DFT results

With transition-state theory on HSE06-D3(BJ)//r2SCAN+rVV10, we obtain for the etch step (*N)3Si(NH2) + HF(g) + NH3(g) → (*N)2SiF(NH2) + *NH + NH3(g) (HF breaking the Si-N back bond, with NH3 as the proton's relay) on a-Si₃N₄ surface model with 4.3 NH₂ sites and 4.3 NH sites per nm² (Si site with initial Si-N bond lengths of 1.72, 1.75, 1.77 and 1.77 Å, cleavage of the 1.77 Å bond, 1.16 nm² surface cell) (remark: r2SCAN+rVV10 missed its lab check on barriers; a higher saddle may lie on the way; its edge-sharing tetrahedra may be unusually reactive; one patch of a glass that a learned potential made; one site of one small amorphous model; the barrier may be largely the molecule's release from another site; the surface is metastable, as it has a lower form) a log10 of the rate constant of crossing the barrier in s⁻¹ (from the adsorbed state, 25 °C) of -25.0, a log10 of the rate constant of crossing the barrier in s⁻¹ (from the adsorbed state, 250 °C) of -8.7 and a log10 of the rate constant of crossing the barrier in s⁻¹ (from the adsorbed state, 600 °C) of -0.1.
With transition-state theory on HSE06-D3(BJ)//r2SCAN+rVV10, we obtain for the reaction O-VOCl2* + H2O + H2O → O-VOCl(OH)* + HCl + H2O (co-reactant's ligand exchange; following O-H* + VOCl3 → O-VOCl2* + HCl; the grafted V is bonded to one O of the surface) on α-cristobalite SiO2(101) with 4.9 single silanols per nm² (1.63 nm² cell) (remark: r2SCAN+rVV10 missed its lab check on barriers; the products lie above the transition state) a log10 of the rate constant of crossing the barrier in s⁻¹ (from the adsorbed state, 100 °C) of 5.1, a log10 of the rate constant of crossing the barrier in s⁻¹ (from the adsorbed state, 200 °C) of 6.8, a log10 of the rate constant of crossing the barrier in s⁻¹ (from the adsorbed state, 300 °C) of 7.9 and a log10 of the rate constant of crossing the barrier in s⁻¹ (from the adsorbed state, 400 °C) of 8.7.